{"formula": "BPSG (Si28B6P4O75 model, Si:B:P = 14:3:2)", "case": "reaction B-O + H2O → B-OH + H-O of one molecule with one B-O bond, at one 1.36 Å bond picked for a low transition state, with the attacked B bonded to 3 O, and the leaving O to 1 B and 1 Si at an angle of 160° to the bond, in the product", "xc": "r²SCAN+rVV10", "remark": "the glass is a bond-switching model", "distance of the departing oxygen atom from the attacked boron atom [Å]": 2.57, "distance between the attacked B and the O of the molecule [Å]": 1.34, "d(O_molecule–H_transferred) [Å]": 3.03, "distance d(O–H) between the leaving and transferred atoms [Å]": 0.99}
{"formula": "BSG (Si30B8O72, B:Si = 4:15)", "case": "reaction B-O + H2O → B-OH + H-O of one molecule with one B-O bond, product structure for a typical bond of length 1.36 Å, where the B under attack has 3 O neighbors and the departing O has 1 B and 1 Si, at 125° to the bond", "xc": "r²SCAN+rVV10", "remark": "the glass is a bond-switching model", "distance of the departing oxygen atom from the attacked boron atom [Å]": 2.27, "distance between the attacked B and the O of the molecule [Å]": 1.36, "d(O_molecule–H_transferred) [Å]": 3.16, "distance d(O–H) between the leaving and transferred atoms [Å]": 0.97}